First-principles data

Q: What does DFT-PBEsol give for AsGeY2 in Cmcm?
A: The D(E) averaged from about 0.2 eV below to about 0.2 eV above EF is 0.334 states/eV per atom.

Task: estimate the DFT-PBEsol result for the (100) facet of GaNi2Pt in I-4m2 (5.6 Å thick film).
Answer: D(E) averaged from about 0.2 eV below to about 0.2 eV above EF 1.292 states/eV per atom

Task: estimate the hybrid DFT (HSE06) result for CuAl4 in R-3m.
Answer: D(E) averaged from about 0.2 eV below to about 0.2 eV above EF 0.331 states/eV per atom

Task: estimate the vdW-DF3-opt1 result for CrMoTa4 in P4/mmm.
Answer: D(E) averaged from about 0.2 eV below to about 0.2 eV above EF 1.033 states/eV per atom

Q: What does DFT-PBEsol give for SbTaTi in I4/mmm?
A: The D(E) averaged from about 0.2 eV below to about 0.2 eV above EF is 0.624 states/eV per atom.

Q: What does rev-vdW-DF2 give for a (001)-oriented film of Al4MoTi (thickness ≈ 12 Å, indexed as {001} in the underlying tetragonal cell)?
A: The D(E) averaged from about 0.2 eV below to about 0.2 eV above EF is 0.625 states/eV per atom and the highest spin magnetic moment among all atomic sites is 0.000 μ_B.

Task: estimate the DFT-PBEsol result for the (001) facet of Ag4Ga5Zn2 in C2/m (12.6 Å thick film).
Answer: D(E) averaged from about 0.2 eV below to about 0.2 eV above EF 0.311 states/eV per atom

Q: What does hybrid DFT (HSE06) give for the (110) facet of Au4Cu5Ni in P4/mmm (8.2 Å thick film) (remark: doubtful)?
A: The D(E) averaged from about 0.2 eV below to about 0.2 eV above EF is 0.236 states/eV per atom.

Q: What does r2SCAN+rVV10 give for the (10-10) facet of MgRh2 in P6_3/mmc (8.8 Å thick film)?
A: The D(E) averaged from about 0.2 eV below to about 0.2 eV above EF is 0.785 states/eV per atom.

Q: What does r2SCAN+rVV10 give for Ni2Sc2Zr3 in C2/m?
A: The D(E) averaged from about 0.2 eV below to about 0.2 eV above EF is 1.003 states/eV per atom.

Q: What does DFT-PBEsol give for the (10-10) facet of AsGaIn2P2 in P-3m1 (9.9 Å thick film)?
A: The D(E) averaged from about 0.2 eV below to about 0.2 eV above EF is 0.268 states/eV per atom.

Task: estimate the DFT (r2SCAN) result for the (100) facet of Ru4ScSn3 in I4/mmm (9.0 Å thick film) (remark: doubtful).
Answer: D(E) averaged from about 0.2 eV below to about 0.2 eV above EF 0.558 states/eV per atom